Calculated properties

| compound | symmetry | case | method | remark | result |
|---|---|---|---|---|---|
| Sc2Te (scandium telluride) | I4/mmm | -3% biaxial strain in the (001) plane | DFT (PBEsol) | - | mean atomic volume 21.0 Å³/atom |
| NbIr2Al | Fm-3m | - | DFT (PBEsol) | - | DOS within ~0.2 eV of EF 1.434 states/eV per atom; avg. Fermi velocity vF 2.305 10⁵ m/s |
| SnS2 | R-3m | +3% uniaxial strain along [1-100] | HSE06+D3(BJ) | - | lowest zone-center optical phonon frequency (negative if imaginary) 27.69 cm⁻¹ |
| ZrMo4VN6 (zirconium molybdenum vanadium nitride) | R3 | - | DFT (PBEsol) | - | C33 636.2 GPa; C44 146.3 GPa; Hill-averaged Poisson ratio 0.286; polycrystalline longitudinal sound velocity 8.210 km/s; aggregate shear-wave velocity VS 4.497 km/s; θD^el 695.9 K |
| intermetallic HfTi3Cu2 | P4mm | - | DFT-LDA | - | mean atomic volume 15.1 Å³/atom |
| Cd2HgZnTe4 (cadmium mercury zinc telluride) | P3m1 | +6.75% shear strain between [0001] and [11-20] | DFT (PBEsol) | without LO-TO splitting | highest-frequency Γ mode without LO–TO splitting 177 cm⁻¹ |
| Y2HfO3 (yttrium hafnium oxide) | I4/mmm | - | DFT (r2SCAN) | - | theoretical density 8.382 g/cm^3; nearest-neighbor distance averaged over all atoms 2.311 Å; a-axis lattice constant 3.334 Å; unit cell dimension c 14.42 Å; mean distance between the oxygen site and the 6 closest atoms 2.380 Å |
| Ga3AlP2Sb2 | Amm2 | - | DFT (PBEsol) | - | bulk modulus K 66 GPa |
| Zr4C3N | Pm-3m | on the lattice of Ti4C3N | DFT (r2SCAN) | - | resistivity ρ at 300 K 8.4 μΩ-cm |
| intermetallic BaNi3 | R-3m | - | DFT (r2SCAN) | doubtful | unit cell dimension c 15.95 Å; shortest bond length from Ba to its first coordination sphere 2.872 Å; largest Ba–ligand distance in the first coordination shell 2.872 Å |
| HfTiNS | P63mc | - | MACE-MPA-0 (machine-learned potential) | - | lowest zone-center optical phonon frequency (negative if imaginary) 60.60 cm⁻¹ |
| SrPtGe3 (strontium platinum germanide) | I4mm | at 5 GPa | DFT-LDA | - | DOS within ~0.2 eV of EF 0.304 states/eV per atom |
| Ti2SnS2Se4 | P3m1 | - | rVV10 | - | bulk modulus K 37 GPa |
| Cs2TlInI4 | P2/m | - | DFT (PBEsol) | - | lowest zone-center optical phonon frequency (negative if imaginary) 13.18 cm⁻¹; orientationally averaged electronic relative permittivity εr,∞ 4.177; zero-frequency electronic refractive index (directional average) 2.044 |
| ZrPt2In | Pmmm | - | hybrid DFT (HSE06) | - | DOS within ~0.2 eV of EF 0.398 states/eV per atom; avg. Fermi velocity vF 5.444 10⁵ m/s |
| Ga4P3Sb | Amm2 | on the lattice of In4P3Sb | PET-OMat-S+D3(BJ) (machine-learned potential) | - | lowest zone-center optical phonon frequency (negative if imaginary) 60.69 cm⁻¹ |